At the vdW-DF-C09 level, GeO$_8$Sn$_3$ in Immm, No. 71 (under biaxial strain of +1.5% in the (100) plane, other dimensions fixed) shows a hole mass (harmonic mean over directions) of 1.439 m_e.